First-principles data

Formula  Space group  observed  Theory  Result
La3Rh2Pt  P6_322, #182  -  r2SCAN  density ρ 8.89 g/cc; formation energy with respect to competing phases 10 meV atom⁻¹; cohesive energy per atom 5.68 eV/atom; density of states at the Fermi level 0.64 per eV per atom
LiCaSb  Pnma  -  r²SCAN+rVV10  density ρ 3.86 g/cc; formation energy with respect to competing phases -89 meV atom⁻¹; cohesive energy per atom 3.32 eV/atom
magnesium orthosilicate (Mg2SiO4)  Fddd, #70  Mg2SiO4 (orthorhombic, Pnma): density 3.21 g/cm³ (298 K)  r2SCAN  density ρ 2.43 g/cc; formation energy with respect to competing phases 91 meV atom⁻¹; cohesive energy per atom 5.77 eV/atom
HfMoFeCo3Al2  Pmm2, #25  -  PBEsol  density ρ 9.12 g/cc; formation energy with respect to competing phases 73 meV atom⁻¹; density of states at the Fermi level 0.46 per eV per atom
Ba5TbTe3  P6_3/mmc, #194  -  r2SCAN  density ρ 4.41 g/cc; formation energy with respect to competing phases 306 meV atom⁻¹; density of states at the Fermi level 0.51 per eV per atom
Ba2ZnO3  C2/c, #15  -  r2SCAN  density ρ 6.17 g/cc; formation energy with respect to competing phases -28 meV atom⁻¹; cohesive energy per atom 4.80 eV/atom
Zr6Nb3C2N7  P-6m2  -  r2SCAN  density ρ 7.42 g/cc; formation energy with respect to competing phases 49 meV atom⁻¹; cohesive energy per atom 7.22 eV/atom; density of states at the Fermi level 0.11 per eV per atom
NaLiCdSnS4  Pc, #7  -  r²SCAN+rVV10  density ρ 3.31 g/cc; formation energy with respect to competing phases 26 meV atom⁻¹; cohesive energy per atom 3.44 eV/atom
ZnNbF6  P63/mmc  -  r2SCAN  density ρ 3.53 g/cc; formation energy with respect to competing phases 76 meV atom⁻¹; cohesive energy per atom 4.59 eV/atom
RbNdTa2O6  P2_1/c, #14  -  r2SCAN  density ρ 8.71 g/cc; formation energy with respect to competing phases 164 meV atom⁻¹; density of states at the Fermi level 0.12 per eV per atom
Zr4C3  P2/c, #13  -  r2SCAN  density ρ 6.32 g/cc; formation energy with respect to competing phases 0 meV atom⁻¹; cohesive energy per atom 7.45 eV/atom; density of states at the Fermi level 0.34 per eV per atom
Mo2SiO6  P2_1/c, #14  -  r2SCAN  density ρ 5.40 g/cc; formation energy with respect to competing phases 130 meV atom⁻¹; cohesive energy per atom 5.95 eV/atom